{"formula": "Al-Zr compound Al3Zr", "sg": "I4/mmm, No. 139", "case": "freestanding nanowire (growth direction [100], diameter 0.47 nm), D023 structure, 4 atoms per repeat, as Al3Zr", "xc": "PBEsol on rescaled r2SCAN geometries", "remark": "this method missed its lab check on elements' work functions", "workfunction ϕ [eV]": 3.82}
{"formula": "Ru", "sg": "P63/mmc", "case": "free-standing 1.17 nm thick (10-10) film, 10 atomic layers, both faces Ru-terminated and cut 0.78 Å above the next layer, with 8.7 Cl atoms/nm² adsorbed in an ordered layer on the top face", "xc": "PBEsol on rescaled r2SCAN geometries", "remark": "this method missed its lab check on elements' work functions", "average work function of the top and bottom surfaces [eV]": 4.97}